Within rev-vdW-DF2, the band of the symmetric Si-C stretch of CH3 bonded to Si (one mode per cell) at the reacting site before the step SiMe3* → SiMe2* + Me* (earlier: SiMe3(NMe2) dissociates at its bond to NMe2) on clean (111) surface of iridium (slab model with a cell area of 1.0 nm²) (remark: such values missed their lab check in r2SCAN+rVV10) is found to have a harmonic wavenumber of 597 cm-1.

Nitrogen substituting for oxygen paired with a vacant oxygen site (N_O–Va_O) in α-aluminium oxide in R3̄c (charge 0, C1 symmetry, local vibrational mode: the only one) was studied in DFT (r2SCAN) (remark: its lab check passed, but had no case like this), where its harmonic wavenumber equals 930 cm-1 and its harmonic wavenumber (¹⁵N in place of ¹⁴N at the defect's N) equals 908 cm-1.

A loss peak (mostly the O-H stretch of weakly hydrogen-bonded OH bonded to Si) in the infrared difference spectrum (after less before, reacting groups only, field normal to the surface, 20 cm-1 line width) of the step O-MoOCl3* + H2S → O-MoOCl2(SH)* + HCl (earlier: MoOCl4 binds at O-H and loses Cl as HCl) on α-cristobalite SiO2(101) with 4.9 single silanols per nm² (1.6 nm² cell) was studied in r²SCAN+rVV10 (remark: such values missed their lab check in r2SCAN+rVV10; the product may have lower forms), where its harmonic wavenumber equals 3789 cm-1.

Within DFT-PBEsol, the band of the rock of CH3 bonded to Al and Rh (the lower in wavenumber of 2 such; one mode per cell) at the reacting site after the step AlMe3 → AlMe2* + Me* on clean (111) surface of rhodium (slab model with a cell area of 1.0 nm²) (remark: such values missed their lab check in r2SCAN+rVV10; the product may have lower forms) is found to have a harmonic wavenumber of 562 cm-1.

Within DFT-PBEsol, the band of the Hf-O stretch of OH bonded to Ga and Hf (one mode per cell) at the reacting site after the step O-HfCl3* + H2O → O-HfCl2(OH)* + HCl (earlier: HfCl4 binds at O-H and loses Cl as HCl) on amorphous InGaZnO₄ surface with 6.9 OH groups per nm² (slab model with a cell area of 1.2 nm²) (remark: such values missed their lab check in r2SCAN+rVV10; one small patch, and a learned potential made the glass; other bonds also changed, which the equation doesn't show; the product may have lower forms) is found to have a harmonic wavenumber of 544 cm-1.

Within rev-vdW-DF2, the band of the umbrella of CH3 bonded to Ga (one mode per cell) at the reacting site after the step GaMe3 → GaMe2* + Me* on clean (110) surface of molybdenum (slab model with a cell area of 1.1 nm²) (remark: such values missed their lab check in r2SCAN+rVV10; the product may have lower forms) is found to have a harmonic wavenumber of 1152 cm-1.

Cadmium substituting for gallium paired with beryllium in an interstitial position (Cd_Ga–Beᵢ) in hexagonal gallium(III) nitride (charge +1, C1 but nearly Cs symmetry, local vibrational mode: the highest of 7, mainly a stretch of N-Be) was studied in RPBE at r²SCAN's lattice, where its harmonic wavenumber equals 946 cm-1.

The band of the Ge-Si stretch of SiH3 bonded to Ge (one mode per cell) at the reacting site after the step SiH4(g) → SiH3* + H* (at neighbouring atoms of two dimers in one row (bare Ge and bare Ge)) on clean Si(001)-2×1 (2.4 nm² cell) was studied in DFT-PBEsol (remark: the product may have lower forms), where its harmonic wavenumber equals 343 cm-1.

Within PBEsol at r²SCAN's lattice, Al on Si's site next to interstitial H in ZrSiO4 in I41/amd (charge 0, C1 symmetry, local vibrational mode: the 3rd highest of 4, a bend or wag of H across its bond to O, in a phonon gap) (remark: its lab check passed, but had no case like this) is found to have a harmonic wavenumber of 788 cm-1.

The band of the skeletal bend at Hf bonded to six O (mixed with the skeletal bend at Mo bonded to Cl and five O; Mo-O stretch of O bonded to two Hf and Mo; one mode per cell) at the reacting site after the step O-H* + MoO2Cl2 → O-MoO2Cl* + HCl on hydroxylated m-HfO₂(001) (7.6 μ-OH per nm²) (slab model with a cell area of 1.1 nm²) was studied in DFT-PBEsol (remark: such values missed their lab check in r2SCAN+rVV10; the product may have lower forms; less sure, as it couples to atoms that were held), where its harmonic wavenumber equals 616 cm-1.

Within hybrid DFT (HSE06), a gallium substitutional paired with a nitrogen substitutional (Ga_Ge–N_Ge) in diamond-cubic germanium (at the measured lattice, charge 0, C3v symmetry, local vibrational mode: the highest of 2, 2-fold degenerate) is found to have a harmonic wavenumber (64-site cell, one k-point) of 439 cm-1.

Within DFT-PBEsol, the band of the symmetric W-O stretch of O bonded to C and two W (mixed with the Mo-C stretch of C bonded to Mo and O; 2 modes per cell) at the reacting site after the step Mo(CO)6 → Mo(CO)5* + CO* on bare W(110) (1.1 nm² cell) (remark: such values missed their lab check in r2SCAN+rVV10; the product may have lower forms) is found to have a harmonic wavenumber (intensity-weighted mean) of 431 cm-1.

Within r²SCAN+rVV10, the band of the antisymmetric C-H stretch of CH3 bonded to C (3 modes per cell) at the reacting site after the step AlMe2(OiPr) → AlMe(OiPr)* + Me* on bare Ru(0001) (1.0 nm² cell) (remark: such values missed their lab check in r2SCAN+rVV10; the product may have lower forms) is found to have a harmonic wavenumber (intensity-weighted mean) of 3105 cm-1, an anharmonic wavenumber (Morse estimate) of 2977 cm-1 and a harmonic wavenumber with D in place of H of 2300 cm-1.

Sr on La's site next to interstitial H in rhombohedral LaAlO3 in R-3c (charge 0, C1 symmetry, local vibrational mode: the 3rd highest of 3, a bend or wag of H across its bond to O) was studied in RPBE at r²SCAN's lattice, where its harmonic wavenumber equals 998 cm-1.

Within HSE06 at r²SCAN's lattice, magnesium substituting for silicon paired with titanium substituting for silicon (Mg_Si–Ti_Si) in 4H-carborundum (4H polytype, charge -2, C1 symmetry, local vibrational mode: the highest of 5, mostly of atoms other than the defect's Mg) (remark: may lie within the host's longitudinal optical band) is found to have a harmonic wavenumber of 975 cm-1.

Within DFT (r2SCAN), Si on Ge's site next to Y on Ge's site in α-quartz GeO2 in P3121 (charge -1, C1 symmetry, local vibrational mode: the 2nd highest of 7, in a phonon gap) (remark: its lab check passed, but had no case like this; the structure may be metastable in r2SCAN) is found to have a harmonic wavenumber of 689 cm-1 and a harmonic wavenumber (³⁰Si in place of ²⁸Si at the defect's Si) of 682 cm-1.